First-principles data

Compound  Space group  Case  Functional  Remark  Result  experiment
orthorhombic GaAlCoY  Cmc21, no. 36  -  HSE06  -  V/N 17.3 A^3/atom  -
tetragonal Mo7Ta  P4/mmm, no. 123  -  r²SCAN-L  -  density of states within about 0.2 eV of the Fermi energy 0.526 states/eV per atom  -
tetragonal Au4RhSc5  P4/mmm, no. 123  -  PBEsol  -  density of states within about 0.2 eV of the Fermi energy 0.743 states/eV per atom  -
monoclinic C3H6S  P21/c, no. 14  -  HSE06+D3(BJ)  -  calculated electronic band gap 3.06 eV  -
rhombohedral Al3GaY3P7  R3m, no. 160  -  r2SCAN  -  m_e* 1.45 m0  -
KInP2S7  C2  at 1 GPa  r2SCAN  doubtful  directionally averaged hole effective mass (harmonic mean) 1.353 m0  -
tetragonal Ga2MoTi2  P4/mbm, no. 127  -  vdW-DF3-opt1  -  V/N 15.4 A^3/atom  -
triclinic C10H6S2  P-1, no. 2  -  HSE06+D3  -  m_e* 1.55 m0  -
CrRh6Ru  P4/mmm  -  SevenNet-l3i5 (machine-learned potential)  -  G_H 104.6 GPa; polycrystalline Young's modulus (Hill) 276.4 GPa; C11 334.3 GPa; C12 209.8 GPa; C13 219.7 GPa; C33 344.8 GPa  -
orthorhombic PdAg2O2  Immm, no. 71  (010) in-plane biaxial strain of +1%  PET-MAD-S 1.6 (machine-learned potential)  -  elastic strain energy 0.977 meV/atom; average in-plane normal stress (+ tensile, − compressive) 1.140 GPa  -
rhombohedral Hg6MgTe7  R3m, no. 160  -  PET-MAD-S 1.6+D3(BJ) (machine-learned potential)  -  V/N 34.6 A^3/atom  -
CrRhPtPd  P4mm  +3% biaxial strain in the (100) plane, other dimensions held  HSE06  -  net magnetic moment μ 0.00 μ_B/atom  -
3R-MoSe2  -  -  LAK  -  m_e* 0.58 m0  MoSe2 (P63/mmc): electron mass = 0.8 m_e (monolayer)
cubic Au6BBi2  Fm-3m, no. 225  -  HSE06  doubtful  density of states within about 0.2 eV of the Fermi energy 0.397 states/eV per atom  -
monoclinic Ga2CuPt4La  C2/m, no. 12  (001) in-plane biaxial strain of -0.75%  r2SCAN  -  density of states within about 0.2 eV of the Fermi energy 0.383 states/eV per atom; elastic strain energy 1.670 meV/atom; average in-plane normal stress (+ tensile, − compressive) -2.015 GPa  -
orthorhombic MoTiGe  Pnma, no. 62  under 5 GPa  PET-OMAD-S (machine-learned potential)  -  V/N 15.0 A^3/atom  -
monoclinic NpLi3S4  C2/c, no. 15  -  r2SCAN  doubtful  m_e* 1.14 m0  -
rhombohedral ZnCuPdLa  R3m, no. 160  (0001) in-plane biaxial strain of -0.5%  HSE06  -  V/N 20.3 A^3/atom  -
tetragonal CrScO4  I41/amd, no. 141  initial structure Fddd  PBEsol  -  net magnetic moment μ 0.16 μ_B/atom  -
alpha-CTa2  P-3m1  at 5 GPa  r2SCAN  -  a-axis length 3.095 Å; c 4.920 Å; density ρ 15.22 g/cm3; ⟨d_NN⟩ 2.181 Å; minimum first-shell coordination distance d_min of Ta 2.181 Å; longest Ta–X distance (X = first-shell neighbor) 2.181 Å  CTa2 (P-3m1) at ambient pressure: a = 3.097, c = 4.94 Å, density = 15 g/cm³
ScRuIn5  P4/mmm  -  r2SCAN  -  formation energy from the elements -0.32 eV atom⁻¹  -
CrB-type ScSi  Cmcm, no. 63  -  WC  -  density of states within about 0.2 eV of the Fermi energy 0.520 states/eV per atom; avg. Fermi velocity v_F 4.296 10⁵ m/s  -
trigonal Mo3S2Se4  P3m1, no. 156  -  rev-vdW-DF2  -  m_e* 0.62 m0  -
rhombohedral Ni3Mn2  R-3m, no. 166  (10-10) in-plane biaxial strain of -3.6%  SOGGA11  doubtful  density of states within about 0.2 eV of the Fermi energy 1.694 states/eV per atom; largest atomic spin magnetic moment 0.341 μ_B  -
orthorhombic CO2  Pnma, no. 62  -  rev-vdW-DF2  doubtful: the pseudopotential, basis or grid may have caused an error  calculated direct gap E_g,dir 7.415 eV  -
tetragonal VKCsF2Br4  I-4m2, no. 119  -  r2SCAN  doubtful  m_e* 8.75 m0  -
tetragonal CuAu3Sc4  P4/mmm, no. 123  (001) in-plane biaxial strain of +1.5%  mBEEF  -  density of states within about 0.2 eV of the Fermi energy 0.634 states/eV per atom  -
monoclinic Cd5Mg2STe6  Cm, no. 8  -  PBEsol  -  m_e* 0.10 m0  -
LuCl3  Pmmn  -  MACE-MPA-0+D3(BJ) (machine-learned potential)  -  V/N 26.0 A^3/atom  -
cubic IrNbSi  F-43m, no. 216  keeping the NbIrGe lattice  M06  -  calculated electronic band gap 1.89 eV  -
cubic GaNiIrLi  F-43m, no. 216  -  PET-OMat-S (machine-learned potential)  -  lowest Γ-point phonon frequency excluding acoustic modes (imaginary reported as negative) 166.3 cm-1  -
SnSi3O8  C2  -  PBEsol  -  static ε_r 4.8  -